PBE+D3(BJ) gives ordered AlSe0.625S0.375 (space group Pm) (ε_biax = +2.4% in the (001) plane) a CBM effective mass of 0.47 m_0.
DFT-r2SCAN predicts that In2AlP2Sb (space group Imm2) (-1% strain applied along the [001] axis) has a CBM effective mass of 0.10 m_0.
DFT (LDA) gives TiSiC2 (space group P3m1) (remark: doubtful) a CBM effective mass of 0.90 m_0.
DFT-PBE gives ZrSi4GeN8 (space group I-4) (ε_biax = +1.6% in the (001) plane) a CBM effective mass of 0.45 m_0.
DFT-PBE predicts that ordered Mg0.5Zn0.5O (space group P3m1) has a CBM effective mass of 0.28 m_0.
rVV10 predicts that Sc2Ge2Te5 (space group P-3m1) has a CBM effective mass of 0.52 m_0.
DFT-PBE gives BaPbSn2O6 (space group P4/nbm) a CBM effective mass of 0.51 m_0.
DFT (LDA) predicts that HgZn3Te4 (space group Amm2) (-2% uniaxial strain along [010]) has a CBM effective mass of 0.06 m_0.
SCAN gives KAs4O6I (space group P6/mmm) (ε_biax = +1% in the (0001) plane) a CBM effective mass of 0.37 m_0.
DFT-PBE gives CdBiS2Cl (space group Pnma) a CBM effective mass of 0.37 m_0.
rev-vdW-DF2 predicts that ZrSn3S3Se5 (space group P3m1) has a CBM effective mass of 0.43 m_0.
DFT (LDA) gives Zn3In2Si3N8 (space group Pm) (-0.5% strain applied along the [100] axis) a CBM effective mass of 0.25 m_0.
DFT-PBEsol predicts that InAl5N6 (space group P3m1) has a CBM effective mass of 0.36 m_0.
r2SCAN+rVV10 predicts that Sn2S3Se (space group Cm) (remark: doubtful) has a CBM effective mass of 0.37 m_0.
DFT (LDA) predicts that ordered Si0.5Ge2.5N4 (space group Pm) (-1.5% strain applied along the [010] axis) has a CBM effective mass of 0.33 m_0.
mBJ gives Sn2GeSiO8 (space group Pmmm) a CBM effective mass of 0.28 m_0.